Simulation summary

* TiIrCoCu (space group F-43m, cubic): r2SCAN bulk elastic modulus 195 GPa
* ordered In0.25Ga0.75P0.75Sb0.25 (space group P3m1, trigonal): PET-MAD-S 1.6 (machine-learned potential) bulk elastic modulus 66 GPa